Simulation summary

- tetragonal CaLa₂Pd₂ (P4/mbm, no. 127), neutral native calcium interstitial (Caᵢ), supercell size: 30 atoms: TM density of states within about 0.4 eV of the Fermi level 0.883 states/eV per atom
- tetragonal Ca₂LaY (P4mm, no. 99): HSE06 (remark: doubtful: it includes the strain energy of another functional's geometry) energy of formation 0.0 eV/atom
- monoclinic MoCrP₄ (Cm, no. 8): HSE06 density of states within about 0.4 eV of the Fermi level 0.134 states/eV per atom
- tetragonal RuAuZn₂ (P4/mmm, no. 123), neutral vacant zinc site (Va_Zn), 32-atom supercell, elemental reference states: r2SCAN defect formation energy 2.2 eV
- monoclinic Ca₂AlBiO₆ (P2₁/c, no. 14), (010)-oriented surface, slab thickness = 11.1 Å: r2SCAN+D3(BJ)-ATM surface energy 1.6 J/m2
- Mo3Cu4Al4 (Cm), Ag substituting for Cu (site 4 of 4), 1 in 12: PET-OMat-S (machine-learned potential) substitution energy 0.7 eV
- tetragonal FeCo₂Pt (P4mm, no. 99), (110)-oriented surface, slab thickness = 7.4 Å: PBEsol surface energy 2.6 J/m2
- Cs2NaTiBr6, (110) film, about 8 Å thick, with I for the outermost Br: HSE06 ionization energy 6.0 eV
- tetragonal SrPdP (I4₁md, no. 109), (100)-oriented surface, slab thickness = 10.5 Å: BLYP work function 3.0 eV
- orthorhombic ordered In₀.₅Ga₀.₅As₀.₅Sb₀.₅ (P222₁, no. 17), (110)-oriented surface, slab thickness = 17.3 Å: PBEsol+D3(BJ) calculated band gap 0.4 eV
- rock-salt GaN (Fm-3m), V substituting for Ga, 1 in 16: r2SCAN lattice constant a 4.220 Å, mean distance from the doped site to its 6 nearest neighbours 2.124 Å, change in volume per atom 0.241 %
- tetragonal Sr₂Ir₂GaSi (P4mm, no. 99): r2SCAN density of states within about 0.4 eV of the Fermi level 0.451 states/eV per atom